Simulation summary

Task: estimate the TPSS result for CaLi$_{2}$Si in P4/mmm, no. 123 (P4/mmm order with 67% unlike pairs).
Answer: electronic density of states near the Fermi level (within about 0.4 eV) 0.709 states/eV per atom

Task: estimate the GGA-PBEsol result for spinel Ti$_{2}$MnO$_{4}$ (+1.5% uniaxial strain along [110]).
Answer: electronic density of states near the Fermi level (within about 0.4 eV) 0.535 states/eV per atom, spin polarization around the Fermi energy -31.88 %, largest local spin magnetic moment μ$_{spin}$ 3.602 μ_B, strain energy E$_{s}$ 1.090 meV/atom and uniaxial tensile stress (negative in compression) 2.199 GPa